AlGa4InN6 in Cm, #8, neutral In_Ga defect (site 4 of 4), 36-atom cell, chemical potentials of the pure elements by SevenNet-l3i5 (machine-learned potential) -> formation energy 1.22 eV